Calculated properties

AcHO2 (P2_1/m) / r2SCAN / volume: 15.0 Å³ per atom
Na2Li2SrP2(11-20) (R-3m), 4.4 Å film / HSE06 / calculated smallest direct gap: 1.147 eV
Hf2Zr5C3N4 (Cm), neutral Zr vacancy (site 2 of 5), 42-atom cell / PBEsol / density of states within about 0.4 eV of the Fermi level: 0.241 states/eV per atom
Hg3Zn2Te5 (Cm), Cl replacing Te (site 4 of 5), 1 in 15 / r2SCAN+D3(BJ) (remark: doubtful) / substitution energy: 0.40 eV
potassium plumbite (P-1), F replacing O (site 1 of 4), 1 in 16 / HSE06 / calculated widest gap near the Fermi level: 1.401 eV / calculated gap between filled and empty levels: 1.179 eV / net spin moment of the cell: 1 μB
YAuCuIn, thin (110)-oriented layer, about 10 Å thick, with Pt for the outermost Au / PBEsol (remark: doubtful) / density of states within about 0.2 eV of the Fermi level: 0.601 states/eV per atom
Zr2IrZn (P21/m), (010) surface, 8.6 Å film / optB88-vdW / calculated band gap: 0.00 eV
IrAg2Zn8(001) (Immm), 11.4 Å film / PBEsol (remark: doubtful) / density of states within about 0.2 eV of the Fermi level: 0.334 states/eV per atom
Ba2CaRuO6 (I4/m), neutral Ba vacancy, 30-atom cell, from the pure elements / MACE-MPA-0 (machine-learned potential) (remark: not the ground state) / defect formation energy: 6.88 eV
Ga4AlPSb4 (R3m), Cd replacing Ga (site 3 of 4), 1 in 12 / N12 / density of states within about 0.4 eV of the Fermi level: 0.152 states/eV per atom
LiSr2RuO6 (Fm-3m), neutral Li vacancy, 40-atom cell / r2SCAN / density of states within about 0.4 eV of the Fermi level: 0.441 states/eV per atom
Ti4MoBi(100) (C2/m), 14.3 Å film / r2SCAN+SOC (remark: doubtful: it includes the strain energy of another functional's geometry) / surface energy: 2.21 J/m²
Ga2PbBr6 (R3) / rev-vdW-DF2 / volume: 33.3 Å³ per atom
Ba2Pt3Zn6 (P-62m) / r2SCAN / lattice constant a: 7.883 Å / lattice constant c: 4.284 Å / density: 9.020 g/cm³ / mean distance to the nearest neighbour: 2.710 Å / shortest distance between two atoms: 2.533 Å
Sr2GeO4 (I4/mmm) / N12 (remark: doubtful) / hole mass (harmonic mean over directions): 1.396 m_e
HfRu2Si2 (I4/mmm), (100) surface, 4.0 Å film / WC / work function: 4.71 eV
Cu3ZnTe4 (P-43m), neutral Cu-on-Te antisite, 32-atom cell, from the pure elements / PBEsol / defect formation energy: 2.23 eV
Co4PdNi(11-20) (P-6m2), 3.8 Å film / PBEsol / density of states within about 0.2 eV of the Fermi level: 1.315 states/eV per atom / spin polarisation near the Fermi level: -72.23 % / largest spin moment on one atom: 1.986 μB
CdSnPAs (I2_12_12_1), Ge replacing As, 1 in 10 / PET-OMat-S (machine-learned potential) / substitution energy: 0.88 eV
Sr2MgRh4Ge3 (C222), Al replacing Ge (4-fold site), 1 in 9 / PBEsol / density of states within about 0.4 eV of the Fermi level: 0.405 states/eV per atom
Ba3Ti2MnO9 (P-3m1), neutral O vacancy (next to 2 Ti), 45-atom cell / PBEsol / calculated widest gap near the Fermi level: 0.824 eV / calculated gap between filled and empty levels: 0.000 eV
Zr5Pt (Cmmm) / r2SCAN / density: 8.462 g/cm³ / mean distance to the nearest neighbour: 2.933 Å / lattice constant a: 4.751 Å / lattice constant b: 14.82 Å / lattice constant c: 3.630 Å / mean distance from Zr to its 14 nearest neighbours: 3.243 Å
Hf3Ta4C7 (Cm) / r2SCAN / density of states within about 0.4 eV of the Fermi level: 0.245 states/eV per atom
Ca3Pd7Ag2 (C2/m), neutral Pd vacancy (6-fold site), 36-atom cell / AM05 / density of states within about 0.4 eV of the Fermi level: 0.433 states/eV per atom
Fe5Co3PdNi (P4mm), (110) surface, 3.8 Å film / HISS / net moment: 2.30 μB per atom
Pb6S5Te (C2/m) / PBEsol / bulk modulus: 56 GPa
Y3CuAl3Ge2 (P-62m), (10-10) surface, 12.0 Å film / LDA (remark: doubtful: it includes the strain energy of another functional's geometry) / surface energy: 1.38 J/m²
carbon nitride imide (HC2N3), (110) surface, 3.9 Å film / HSE06+BSE / binding energy of the lowest direct exciton: 1.742 eV / energy of the lowest bright exciton: 2.394 eV
PdCu2(001) (I4/mmm), 4.5 Å film / TM (remark: doubtful: it includes the strain energy of another functional's geometry) / surface energy: 2.19 J/m²
A15 Ti3Pd, vanadium replacing Ti, 1 in 24 / HSE06 / substitution energy: 0.03 eV
IrAsTe (Pmn2_1), neutral As vacancy, 24-atom cell / rSCAN / calculated gap between filled and empty levels: 0.000 eV
Cd3HgSeTe3 (Cm), (010) surface, 11.3 Å film / PBEsol / surface energy: 0.24 J/m²